Cr3MoO8 in P2 (transition: Curie) was studied in r2SCAN+U fit to orders, Monte Carlo, where its Curie temperature by the fit to orders equals 245 K. Within r2SCAN+U fit to orders, Monte Carlo, MnFe2O4 in Imma (transition: Curie) is found to have a Curie temperature by the fit to orders of 806 K. When MnFe2O4 (spinel) is measured, the Curie temperature is 573 K (bulk).